First-principles data

GGA-PBEsol gives an Ir-for-Rh substitution in RhKTe2 in P-3m1 (substitution level 1/9) a substitution energy E_sub of 0.43 eV. r²SCAN gives Al3CuTi2 in P63/mmc a lattice parameter a of 5.154 Å and a length of lattice vector c of 7.874 Å. r²SCAN predicts that Al3PtTiTa in P63mc has a formation energy from the elements of -0.71 eV/atom. HISS+SOC gives distrontium cerium oxide (Sr2CeO4) in Pbam a calculated VBM–CBM gap of 4.89 eV. r²SCAN+D3(BJ) gives a Se-for-I substitution in calcium diiodide (CaI2) in R-3m (substitution level 1/24) (remark: doubtful: differences from other cells or methods may come from unequal k-meshes, smearings or other settings) a largest single-site spin moment (m_max) of 0.651 Bohr magnetons. GGA-PBEsol gives the (001) face of FeSbTe in P21/c (t_film = 5.9 Å) a calculated VBM–CBM gap of 0.00 eV. GGA-PBEsol predicts that a Mn-for-Ni substitution in BiNiBa2O6 in Fm-3m (substitution level 1/4) has a D(E) averaged from about 0.4 eV below to about 0.4 eV above EF of 0.531 states/eV per atom, a spin polarization around the Fermi energy of 14.48 %, a total spin magnetic moment of the cell of 2.909 Bohr magnetons and a largest single-site spin moment (m_max) of 2.443 Bohr magnetons. OFR2 gives a Sn-for-In substitution in silver indium diselenide (AgInSe2) in R-3m (substitution level 1/7) a D(E) averaged from about 0.4 eV below to about 0.4 eV above EF of 0.268 states/eV per atom. LDA gives a Hg-for-Ag substitution in Ga3AgAs2Se2 in P-4m2 (substitution level 1/4) (remark: doubtful: it includes the strain energy of another functional's geometry) a substitution energy E_sub of 0.25 eV. GGA-PBEsol gives an Au-for-Rh substitution in L12 Rh3V (substitution level 1/24) a D(E) averaged from about 0.4 eV below to about 0.4 eV above EF of 0.786 states/eV per atom. PBEsol+D3 gives neutral interstitial H in AlMg3B8 in P6/mmm (supercell size: 48 atoms, reference: pure elements) (remark: doubtful: it includes the strain energy of another functional's geometry) an E_f of 0.52 eV. GGA-PBEsol gives the (001) face of PtRu6Ta5 in Immm (t_film = 6.3 Å) a vacuum work function of 4.85 eV.